DFT results

Crystal & Case & Theory & Remark & Change from spin-orbit coupling in the Fermi level's depth in the band (undoped host with as many electrons in rigid bands) [eV] \\
\hline
cerium-doped cubic SrTiO$_{3}$ (space group Pm-3m), 6.25% Sr-site substitution, 1.0×10²¹ cm⁻³ & periodic neutral impurities, r2SCAN lattice of the undoped host & r2SCAN & not checked against measurements; forms that distort the whole host were lower & 0.010 \\
BAs (F-43m) with Se on 1.56% of the As sites (5.7×10²⁰ cm⁻³) & periodic array of neutral dopants, at the undoped r2SCAN lattice & r2SCAN & not checked against measurements & -0.001 \\
wurtzite CdSe, space group P6₃mc (No. 186), doped with Cl at 1.39% of the Se sites (2.4×10^20 cm^-3) & periodic neutral dopants, pristine r2SCAN+rVV10 cell & r2SCAN & not checked against measurements & 0.003 \\
Zn2SnO4 (P4122) with Ce on 6.25% of the Zn sites (1.5×10²¹ cm⁻³) & periodic array of neutral dopants, site beside 4 O, at the undoped r2SCAN lattice, site symmetry 2 & r2SCAN & not checked against measurements & 0.000 \\